{"formula": "CaLa2C6", "sg": "P21/c, #14", "case": "temperature: 900, bands: hse06, carriers: electrons, doping: 19", "xc": "AMSET without the carriers' screening of phonons (r²SCAN's bands fitted to HSE06's, with spin-orbit coupling)", "μe (AMSET, 900 K) [cm² V⁻¹ s⁻¹]": 3, "AMSET electron mobility along the second-best axis at 900 K [cm² V⁻¹ s⁻¹]": 3, "Fröhlich scattering fraction for electrons in the impurity-free crystal at 900 K [%]": 96, "Fröhlich scattering rate for electrons in the pristine material at 900 K [per ps]": 514.3, "AMSET-calculated mobility at 900 K for an electron concentration of 10¹⁹ cm⁻³ [cm² V⁻¹ s⁻¹]": 3, "electrical conductivity at an electron concentration of 10¹⁹ cm⁻³ and 900 K (AMSET) [S/cm]": 5}
{"formula": "AuAlTe2", "sg": "Ibam", "case": "temperature: 900, bands: hse06, carriers: electrons, doping: 19", "xc": "AMSET without the carriers' screening of phonons (r²SCAN's bands fitted to HSE06's, with spin-orbit coupling)", "μe (AMSET, 900 K) [cm² V⁻¹ s⁻¹]": 137, "AMSET electron mobility along the second-best axis at 900 K [cm² V⁻¹ s⁻¹]": 150, "Fröhlich scattering fraction for electrons in the impurity-free crystal at 900 K [%]": 97, "Fröhlich scattering rate for electrons in the pristine material at 900 K [per ps]": 44.5, "AMSET-calculated mobility at 900 K for an electron concentration of 10¹⁹ cm⁻³ [cm² V⁻¹ s⁻¹]": 98, "electrical conductivity at an electron concentration of 10¹⁹ cm⁻³ and 900 K (AMSET) [S/cm]": 157}
{"formula": "KBaBiUO7", "sg": "P21/m, #11", "xc": "AMSET without the carriers' screening of phonons (r²SCAN's bands fitted to HSE06's, with spin-orbit coupling)", "μe (AMSET, 900 K) [cm² V⁻¹ s⁻¹]": 1, "AMSET-calculated power factor (PF) at 900 K, maximised over electron concentration [μW/(cm K²)]": 0.7, "Seebeck coefficient calculated with AMSET at 900 K and an electron concentration of 10¹⁹ cm⁻³ [μV K⁻¹]": -425, "maximum n-type thermoelectric figure of merit at 900 K for an assumed κL": 0.06, "AMSET electron mobility along the second-best axis at 900 K [cm² V⁻¹ s⁻¹]": 1, "Fröhlich scattering rate for electrons in the pristine material at 900 K [per ps]": 1136.0}
{"formula": "LaHTe", "sg": "P-6m2, #187", "case": "temperature: 900, bands: hse06, carriers: electrons, doping: 19", "xc": "AMSET without the carriers' screening of phonons (r²SCAN's bands fitted to HSE06's, with spin-orbit coupling)", "μe (AMSET, 900 K) [cm² V⁻¹ s⁻¹]": 43, "AMSET electron mobility along the second-best axis at 900 K [cm² V⁻¹ s⁻¹]": 54, "Fröhlich scattering fraction for electrons in the impurity-free crystal at 900 K [%]": 98, "Fröhlich scattering rate for electrons in the pristine material at 900 K [per ps]": 129.2, "AMSET-calculated mobility at 900 K for an electron concentration of 10¹⁹ cm⁻³ [cm² V⁻¹ s⁻¹]": 37, "electrical conductivity at an electron concentration of 10¹⁹ cm⁻³ and 900 K (AMSET) [S/cm]": 60}
{"formula": "ordered Mg3As1.5P0.5", "sg": "P42/nmc, #137", "xc": "AMSET without the carriers' screening of phonons (r²SCAN's bands fitted to HSE06's, with spin-orbit coupling)", "μe (AMSET, 900 K) [cm² V⁻¹ s⁻¹]": 24, "AMSET-calculated power factor (PF) at 900 K, maximised over electron concentration [μW/(cm K²)]": 10.0, "Seebeck coefficient calculated with AMSET at 900 K and an electron concentration of 10¹⁹ cm⁻³ [μV K⁻¹]": -316, "maximum n-type thermoelectric figure of merit at 900 K for an assumed κL": 0.45, "AMSET electron mobility along the second-best axis at 900 K [cm² V⁻¹ s⁻¹]": 25, "Fröhlich scattering rate for electrons in the pristine material at 900 K [per ps]": 198.9}
{"formula": "SiTe2", "sg": "P21/c, #14", "case": "temperature: 900, bands: hse06, carriers: electrons, doping: 19", "xc": "AMSET without the carriers' screening of phonons (r²SCAN's bands fitted to HSE06's, with spin-orbit coupling)", "μe (AMSET, 900 K) [cm² V⁻¹ s⁻¹]": 21, "AMSET electron mobility along the second-best axis at 900 K [cm² V⁻¹ s⁻¹]": 16, "Fröhlich scattering fraction for electrons in the impurity-free crystal at 900 K [%]": 83, "Fröhlich scattering rate for electrons in the pristine material at 900 K [per ps]": 96.3, "AMSET-calculated mobility at 900 K for an electron concentration of 10¹⁹ cm⁻³ [cm² V⁻¹ s⁻¹]": 16, "electrical conductivity at an electron concentration of 10¹⁹ cm⁻³ and 900 K (AMSET) [S/cm]": 26}
{"formula": "Sr4PtAs2", "sg": "I-42d, #122", "case": "temperature: 900, bands: hse06, carriers: electrons, doping: 19", "xc": "AMSET without the carriers' screening of phonons (r²SCAN's bands fitted to HSE06's, with spin-orbit coupling)", "μe (AMSET, 900 K) [cm² V⁻¹ s⁻¹]": 4, "AMSET electron mobility along the second-best axis at 900 K [cm² V⁻¹ s⁻¹]": 1, "Fröhlich scattering fraction for electrons in the impurity-free crystal at 900 K [%]": 95, "Fröhlich scattering rate for electrons in the pristine material at 900 K [per ps]": 392.3, "AMSET-calculated mobility at 900 K for an electron concentration of 10¹⁹ cm⁻³ [cm² V⁻¹ s⁻¹]": 4, "electrical conductivity at an electron concentration of 10¹⁹ cm⁻³ and 900 K (AMSET) [S/cm]": 7}
{"formula": "PbMoO4", "sg": "I41/amd, #141", "case": "temperature: 900, bands: hse06, carriers: electrons, doping: 19", "xc": "AMSET without the carriers' screening of phonons (r²SCAN's bands fitted to HSE06's, with spin-orbit coupling)", "μe (AMSET, 900 K) [cm² V⁻¹ s⁻¹]": 1, "AMSET electron mobility along the second-best axis at 900 K [cm² V⁻¹ s⁻¹]": 0.0, "Fröhlich scattering fraction for electrons in the impurity-free crystal at 900 K [%]": 99, "Fröhlich scattering rate for electrons in the pristine material at 900 K [per ps]": 1382.3, "AMSET-calculated mobility at 900 K for an electron concentration of 10¹⁹ cm⁻³ [cm² V⁻¹ s⁻¹]": 1, "electrical conductivity at an electron concentration of 10¹⁹ cm⁻³ and 900 K (AMSET) [S/cm]": 2}
{"formula": "Bi6MoO12", "sg": "R-3", "case": "temperature: 900, bands: hse06, carriers: electrons, doping: 19", "xc": "AMSET without the carriers' screening of phonons (r²SCAN's bands fitted to HSE06's, with spin-orbit coupling)", "μe (AMSET, 900 K) [cm² V⁻¹ s⁻¹]": 1, "AMSET electron mobility along the second-best axis at 900 K [cm² V⁻¹ s⁻¹]": 1, "Fröhlich scattering fraction for electrons in the impurity-free crystal at 900 K [%]": 99, "Fröhlich scattering rate for electrons in the pristine material at 900 K [per ps]": 749.4, "AMSET-calculated mobility at 900 K for an electron concentration of 10¹⁹ cm⁻³ [cm² V⁻¹ s⁻¹]": 1, "electrical conductivity at an electron concentration of 10¹⁹ cm⁻³ and 900 K (AMSET) [S/cm]": 2}
{"formula": "ordered CdAs0.5P0.5", "sg": "P21/c, #14", "case": "temperature: 900, bands: hse06, carriers: electrons, doping: 19", "xc": "AMSET without the carriers' screening of phonons (r²SCAN's bands fitted to HSE06's, with spin-orbit coupling)", "μe (AMSET, 900 K) [cm² V⁻¹ s⁻¹]": 46, "AMSET electron mobility along the second-best axis at 900 K [cm² V⁻¹ s⁻¹]": 50, "Fröhlich scattering fraction for electrons in the impurity-free crystal at 900 K [%]": 92, "Fröhlich scattering rate for electrons in the pristine material at 900 K [per ps]": 102.1, "AMSET-calculated mobility at 900 K for an electron concentration of 10¹⁹ cm⁻³ [cm² V⁻¹ s⁻¹]": 43, "electrical conductivity at an electron concentration of 10¹⁹ cm⁻³ and 900 K (AMSET) [S/cm]": 69}
{"formula": "OsSi2", "sg": "Cmce, #64", "case": "temperature: 900, bands: hse06, carriers: electrons, doping: 19", "xc": "AMSET without the carriers' screening of phonons (r²SCAN's bands fitted to HSE06's, with spin-orbit coupling)", "μe (AMSET, 900 K) [cm² V⁻¹ s⁻¹]": 36, "AMSET electron mobility along the second-best axis at 900 K [cm² V⁻¹ s⁻¹]": 36, "Fröhlich scattering fraction for electrons in the impurity-free crystal at 900 K [%]": 96, "Fröhlich scattering rate for electrons in the pristine material at 900 K [per ps]": 90.4, "AMSET-calculated mobility at 900 K for an electron concentration of 10¹⁹ cm⁻³ [cm² V⁻¹ s⁻¹]": 34, "electrical conductivity at an electron concentration of 10¹⁹ cm⁻³ and 900 K (AMSET) [S/cm]": 54}
{"formula": "In16O17", "sg": "Amm2, #38", "xc": "AMSET without the carriers' screening of phonons (r²SCAN's bands fitted to HSE06's, with spin-orbit coupling)", "μe (AMSET, 900 K) [cm² V⁻¹ s⁻¹]": 16, "AMSET-calculated power factor (PF) at 900 K, maximised over electron concentration [μW/(cm K²)]": 1.6, "Seebeck coefficient calculated with AMSET at 900 K and an electron concentration of 10¹⁹ cm⁻³ [μV K⁻¹]": -243, "maximum n-type thermoelectric figure of merit at 900 K for an assumed κL": 0.13, "AMSET electron mobility along the second-best axis at 900 K [cm² V⁻¹ s⁻¹]": 18, "Fröhlich scattering rate for electrons in the pristine material at 900 K [per ps]": 230.9}
{"formula": "Ca6CBi2", "sg": "Fm-3m, #225", "case": "temperature: 900, bands: hse06, carriers: electrons, doping: 19", "xc": "AMSET without the carriers' screening of phonons (r²SCAN's bands fitted to HSE06's, with spin-orbit coupling)", "μe (AMSET, 900 K) [cm² V⁻¹ s⁻¹]": 29, "AMSET electron mobility along the second-best axis at 900 K [cm² V⁻¹ s⁻¹]": 29, "Fröhlich scattering fraction for electrons in the impurity-free crystal at 900 K [%]": 95, "Fröhlich scattering rate for electrons in the pristine material at 900 K [per ps]": 147.9, "AMSET-calculated mobility at 900 K for an electron concentration of 10¹⁹ cm⁻³ [cm² V⁻¹ s⁻¹]": 28, "electrical conductivity at an electron concentration of 10¹⁹ cm⁻³ and 900 K (AMSET) [S/cm]": 47}
{"formula": "KBaYMoO6", "sg": "F-43m, #216", "case": "temperature: 900, bands: hse06, carriers: electrons, doping: 19", "xc": "AMSET without the carriers' screening of phonons (r²SCAN's bands fitted to HSE06's, with spin-orbit coupling)", "μe (AMSET, 900 K) [cm² V⁻¹ s⁻¹]": 3, "AMSET electron mobility along the second-best axis at 900 K [cm² V⁻¹ s⁻¹]": 3, "Fröhlich scattering fraction for electrons in the impurity-free crystal at 900 K [%]": 100, "Fröhlich scattering rate for electrons in the pristine material at 900 K [per ps]": 720.9, "AMSET-calculated mobility at 900 K for an electron concentration of 10¹⁹ cm⁻³ [cm² V⁻¹ s⁻¹]": 3, "electrical conductivity at an electron concentration of 10¹⁹ cm⁻³ and 900 K (AMSET) [S/cm]": 5}
{"formula": "Si2Te3", "sg": "P1", "case": "temperature: 900, bands: hse06, carriers: electrons, doping: 19", "xc": "AMSET without the carriers' screening of phonons (r²SCAN's bands fitted to HSE06's, with spin-orbit coupling)", "μe (AMSET, 900 K) [cm² V⁻¹ s⁻¹]": 2, "AMSET electron mobility along the second-best axis at 900 K [cm² V⁻¹ s⁻¹]": 2, "Fröhlich scattering fraction for electrons in the impurity-free crystal at 900 K [%]": 86, "Fröhlich scattering rate for electrons in the pristine material at 900 K [per ps]": 180.3, "AMSET-calculated mobility at 900 K for an electron concentration of 10¹⁹ cm⁻³ [cm² V⁻¹ s⁻¹]": 2, "electrical conductivity at an electron concentration of 10¹⁹ cm⁻³ and 900 K (AMSET) [S/cm]": 2}
{"formula": "AgScTe2", "sg": "P63mc", "case": "temperature: 900, bands: hse06, carriers: electrons, doping: 19", "xc": "AMSET without the carriers' screening of phonons (r²SCAN's bands fitted to HSE06's, with spin-orbit coupling)", "μe (AMSET, 900 K) [cm² V⁻¹ s⁻¹]": 9, "AMSET electron mobility along the second-best axis at 900 K [cm² V⁻¹ s⁻¹]": 13, "Fröhlich scattering fraction for electrons in the impurity-free crystal at 900 K [%]": 95, "Fröhlich scattering rate for electrons in the pristine material at 900 K [per ps]": 211.3, "AMSET-calculated mobility at 900 K for an electron concentration of 10¹⁹ cm⁻³ [cm² V⁻¹ s⁻¹]": 9, "electrical conductivity at an electron concentration of 10¹⁹ cm⁻³ and 900 K (AMSET) [S/cm]": 15}
{"formula": "MgAs2P2", "sg": "P41212, #92", "case": "temperature: 900, bands: hse06, carriers: electrons, doping: 19", "xc": "AMSET without the carriers' screening of phonons (r²SCAN's bands fitted to HSE06's, with spin-orbit coupling)", "μe (AMSET, 900 K) [cm² V⁻¹ s⁻¹]": 15, "AMSET electron mobility along the second-best axis at 900 K [cm² V⁻¹ s⁻¹]": 18, "Fröhlich scattering fraction for electrons in the impurity-free crystal at 900 K [%]": 92, "Fröhlich scattering rate for electrons in the pristine material at 900 K [per ps]": 81.3, "AMSET-calculated mobility at 900 K for an electron concentration of 10¹⁹ cm⁻³ [cm² V⁻¹ s⁻¹]": 12, "electrical conductivity at an electron concentration of 10¹⁹ cm⁻³ and 900 K (AMSET) [S/cm]": 20}
{"formula": "CsGaP2", "sg": "P21, #4", "case": "temperature: 900, bands: hse06, carriers: electrons, doping: 19", "xc": "AMSET without the carriers' screening of phonons (r²SCAN's bands fitted to HSE06's, with spin-orbit coupling)", "μe (AMSET, 900 K) [cm² V⁻¹ s⁻¹]": 8, "AMSET electron mobility along the second-best axis at 900 K [cm² V⁻¹ s⁻¹]": 7, "Fröhlich scattering fraction for electrons in the impurity-free crystal at 900 K [%]": 97, "Fröhlich scattering rate for electrons in the pristine material at 900 K [per ps]": 276.6, "AMSET-calculated mobility at 900 K for an electron concentration of 10¹⁹ cm⁻³ [cm² V⁻¹ s⁻¹]": 7, "electrical conductivity at an electron concentration of 10¹⁹ cm⁻³ and 900 K (AMSET) [S/cm]": 12}
{"formula": "RbRaYWO6", "sg": "F-43m, #216", "case": "temperature: 900, bands: hse06, carriers: electrons, doping: 19", "xc": "AMSET without the carriers' screening of phonons (r²SCAN's bands fitted to HSE06's, with spin-orbit coupling)", "μe (AMSET, 900 K) [cm² V⁻¹ s⁻¹]": 3, "AMSET electron mobility along the second-best axis at 900 K [cm² V⁻¹ s⁻¹]": 3, "Fröhlich scattering fraction for electrons in the impurity-free crystal at 900 K [%]": 100, "Fröhlich scattering rate for electrons in the pristine material at 900 K [per ps]": 695.2, "AMSET-calculated mobility at 900 K for an electron concentration of 10¹⁹ cm⁻³ [cm² V⁻¹ s⁻¹]": 3, "electrical conductivity at an electron concentration of 10¹⁹ cm⁻³ and 900 K (AMSET) [S/cm]": 5}
{"formula": "HgCd7S16", "sg": "R-3", "case": "temperature: 900, bands: hse06, carriers: electrons, doping: 19", "xc": "AMSET without the carriers' screening of phonons (r²SCAN's bands fitted to HSE06's, with spin-orbit coupling)", "μe (AMSET, 900 K) [cm² V⁻¹ s⁻¹]": 2, "AMSET electron mobility along the second-best axis at 900 K [cm² V⁻¹ s⁻¹]": 2, "Fröhlich scattering fraction for electrons in the impurity-free crystal at 900 K [%]": 91, "Fröhlich scattering rate for electrons in the pristine material at 900 K [per ps]": 557.7, "AMSET-calculated mobility at 900 K for an electron concentration of 10¹⁹ cm⁻³ [cm² V⁻¹ s⁻¹]": 2, "electrical conductivity at an electron concentration of 10¹⁹ cm⁻³ and 900 K (AMSET) [S/cm]": 3}
{"formula": "La6TeO12", "sg": "R-3, #148", "case": "temperature: 900, bands: hse06, carriers: electrons, doping: 19", "xc": "AMSET without the carriers' screening of phonons (r²SCAN's bands fitted to HSE06's, with spin-orbit coupling)", "μe (AMSET, 900 K) [cm² V⁻¹ s⁻¹]": 1, "AMSET electron mobility along the second-best axis at 900 K [cm² V⁻¹ s⁻¹]": 2, "Fröhlich scattering fraction for electrons in the impurity-free crystal at 900 K [%]": 99, "Fröhlich scattering rate for electrons in the pristine material at 900 K [per ps]": 887.7, "AMSET-calculated mobility at 900 K for an electron concentration of 10¹⁹ cm⁻³ [cm² V⁻¹ s⁻¹]": 1, "electrical conductivity at an electron concentration of 10¹⁹ cm⁻³ and 900 K (AMSET) [S/cm]": 2}
{"formula": "YCuZnAsP", "sg": "P3m1, #156", "case": "temperature: 900, bands: hse06, carriers: electrons, doping: 19", "xc": "AMSET without the carriers' screening of phonons (r²SCAN's bands fitted to HSE06's, with spin-orbit coupling)", "μe (AMSET, 900 K) [cm² V⁻¹ s⁻¹]": 36, "AMSET electron mobility along the second-best axis at 900 K [cm² V⁻¹ s⁻¹]": 43, "Fröhlich scattering fraction for electrons in the impurity-free crystal at 900 K [%]": 86, "Fröhlich scattering rate for electrons in the pristine material at 900 K [per ps]": 91.9, "AMSET-calculated mobility at 900 K for an electron concentration of 10¹⁹ cm⁻³ [cm² V⁻¹ s⁻¹]": 34, "electrical conductivity at an electron concentration of 10¹⁹ cm⁻³ and 900 K (AMSET) [S/cm]": 112}
{"formula": "hexagonal GaP", "case": "temperature: 900, bands: hse06, carriers: electrons, doping: 19", "xc": "AMSET without the carriers' screening of phonons (r²SCAN's bands fitted to HSE06's, with spin-orbit coupling)", "μe (AMSET, 900 K) [cm² V⁻¹ s⁻¹]": 64, "AMSET electron mobility along the second-best axis at 900 K [cm² V⁻¹ s⁻¹]": 71, "Fröhlich scattering fraction for electrons in the impurity-free crystal at 900 K [%]": 68, "Fröhlich scattering rate for electrons in the pristine material at 900 K [per ps]": 54.8, "AMSET-calculated mobility at 900 K for an electron concentration of 10¹⁹ cm⁻³ [cm² V⁻¹ s⁻¹]": 49, "electrical conductivity at an electron concentration of 10¹⁹ cm⁻³ and 900 K (AMSET) [S/cm]": 79}
{"formula": "LiMoO2", "sg": "F-43m, #216", "xc": "AMSET without the carriers' screening of phonons (r²SCAN's bands fitted to HSE06's, with spin-orbit coupling)", "μe (AMSET, 900 K) [cm² V⁻¹ s⁻¹]": 1, "AMSET-calculated power factor (PF) at 900 K, maximised over electron concentration [μW/(cm K²)]": 6.4, "Seebeck coefficient calculated with AMSET at 900 K and an electron concentration of 10¹⁹ cm⁻³ [μV K⁻¹]": -668, "maximum n-type thermoelectric figure of merit at 900 K for an assumed κL": 0.54, "AMSET electron mobility along the second-best axis at 900 K [cm² V⁻¹ s⁻¹]": 1, "Fröhlich scattering rate for electrons in the pristine material at 900 K [per ps]": 300.1}
{"formula": "LaOS", "sg": "Cmce, #64", "xc": "AMSET without the carriers' screening of phonons (r²SCAN's bands fitted to HSE06's, with spin-orbit coupling)", "μe (AMSET, 900 K) [cm² V⁻¹ s⁻¹]": 3, "AMSET-calculated power factor (PF) at 900 K, maximised over electron concentration [μW/(cm K²)]": 16.6, "Seebeck coefficient calculated with AMSET at 900 K and an electron concentration of 10¹⁹ cm⁻³ [μV K⁻¹]": -589, "maximum n-type thermoelectric figure of merit at 900 K for an assumed κL": 0.99, "AMSET electron mobility along the second-best axis at 900 K [cm² V⁻¹ s⁻¹]": 4, "Fröhlich scattering rate for electrons in the pristine material at 900 K [per ps]": 716.8}
{"formula": "Sc2In8O11", "sg": "I4/m", "case": "temperature: 900, bands: hse06, carriers: electrons, doping: 19", "xc": "AMSET without the carriers' screening of phonons (r²SCAN's bands fitted to HSE06's, with spin-orbit coupling)", "μe (AMSET, 900 K) [cm² V⁻¹ s⁻¹]": 21, "AMSET electron mobility along the second-best axis at 900 K [cm² V⁻¹ s⁻¹]": 16, "Fröhlich scattering fraction for electrons in the impurity-free crystal at 900 K [%]": 96, "Fröhlich scattering rate for electrons in the pristine material at 900 K [per ps]": 268.3, "AMSET-calculated mobility at 900 K for an electron concentration of 10¹⁹ cm⁻³ [cm² V⁻¹ s⁻¹]": 18, "electrical conductivity at an electron concentration of 10¹⁹ cm⁻³ and 900 K (AMSET) [S/cm]": 30}